r2SCAN+rVV10 gives MeOH adsorbed on fluorinated rutile SnO2(110), with 4.7 terminal F and 4.7 bridging F per nm² (molecular adsorption, coverage 0.78 nm⁻²) a surface deformation energy of 0.87 eV, an adsorbate strain energy (distortion/interaction analysis) of 0.05 eV, an interaction energy between the deformed adsorbate and the deformed surface of -1.79 eV, a non-local van der Waals contribution to the adsorption energy of -0.23 eV, a change in zero-point energy upon adsorption of 0.09 eV and a harmonic wavenumber of the highest-frequency adsorbate mode of 3434 cm⁻¹.
r2SCAN+rVV10 gives HfBr4 adsorbed on W(110), with half a layer of O in threefold hollows (2×1) (coverage 0.88 per nm², intact) (remark: partly dissociated, with a bond stretched by over 18%) a surface deformation energy of 0.79 eV, an adsorbate strain energy (distortion/interaction analysis) of 2.82 eV, an interaction energy between the deformed adsorbate and the deformed surface of -6.35 eV, a non-local van der Waals contribution to the adsorption energy of -0.97 eV, a change in zero-point energy upon adsorption of 0.02 eV and a harmonic wavenumber of the highest-frequency adsorbate mode of 251 cm⁻¹.
r2SCAN+rVV10 gives MeOH adsorbed on bare α-MoO3(010) (molecular adsorption, coverage 0.77 nm⁻²) a surface deformation energy of 0.05 eV, an adsorbate strain energy (distortion/interaction analysis) of 0.01 eV, an interaction energy between the deformed adsorbate and the deformed surface of -0.48 eV, a non-local van der Waals contribution to the adsorption energy of -0.18 eV, a change in zero-point energy upon adsorption of 0.04 eV and a harmonic wavenumber of the highest-frequency adsorbate mode of 3796 cm⁻¹.
r2SCAN+rVV10 predicts that Ru(EtCp)2 adsorbed on bare β-Mo2N(001) (molecular adsorption, coverage 0.69 nm⁻²) (remark: partly dissociated, with a bond stretched by over 18%; the surface is metastable, as it has a lower form) has a surface deformation energy of 0.67 eV, an adsorbate strain energy (distortion/interaction analysis) of 6.08 eV, an interaction energy between the deformed adsorbate and the deformed surface of -9.13 eV and a non-local van der Waals contribution to the adsorption energy of -1.35 eV.
r2SCAN+rVV10 gives H2S(ads) on clean Cu(100) (molecular adsorption, coverage 0.99 nm⁻²) a surface deformation energy of 0.04 eV, an adsorbate strain energy (distortion/interaction analysis) of 0.00 eV, an interaction energy between the deformed adsorbate and the deformed surface of -0.71 eV, a non-local van der Waals contribution to the adsorption energy of -0.19 eV, a change in zero-point energy upon adsorption of 0.05 eV and a harmonic wavenumber of the highest-frequency adsorbate mode of 2619 cm⁻¹.
r2SCAN+rVV10 predicts that HCOOH adsorbed at the bare (110) facet of RuAl (molecular adsorption, coverage 1.00 nm⁻²) (remark: at best metastable, as a reacted form is lower in r2SCAN+rVV10) has a surface deformation energy of 0.20 eV, an adsorbate strain energy (distortion/interaction analysis) of 2.38 eV, an interaction energy between the deformed adsorbate and the deformed surface of -3.63 eV, a non-local van der Waals contribution to the adsorption energy of -0.29 eV, a change in zero-point energy upon adsorption of 0.02 eV and a harmonic wavenumber of the highest-frequency adsorbate mode of 3686 cm⁻¹.
r2SCAN+rVV10 gives WCl5 on amorphous Al2O3 with 7.2 OH/nm² (molecular adsorption, coverage 0.90 nm⁻²) (remark: one small patch, and a learned potential made the glass; the surface is metastable, as it has a lower form) a surface deformation energy of 0.45 eV, an adsorbate strain energy (distortion/interaction analysis) of 0.57 eV, an interaction energy between the deformed adsorbate and the deformed surface of -3.15 eV, a non-local van der Waals contribution to the adsorption energy of -0.49 eV, a change in zero-point energy upon adsorption of 0.02 eV and a harmonic wavenumber of the highest-frequency adsorbate mode of 408 cm⁻¹.
r2SCAN+rVV10 predicts that NO adsorbed on H-terminated Si(111), with one H on each top Si atom (molecular adsorption, coverage 0.87 nm⁻²) (remark: at best metastable, as a reacted form is lower in r2SCAN+rVV10) has a surface deformation energy of 0.00 eV, an adsorbate strain energy (distortion/interaction analysis) of 0.00 eV, an interaction energy between the deformed adsorbate and the deformed surface of -0.09 eV, a non-local van der Waals contribution to the adsorption energy of -0.07 eV, a change in zero-point energy upon adsorption of 0.01 eV and a harmonic wavenumber of the highest-frequency adsorbate mode of 1938 cm⁻¹.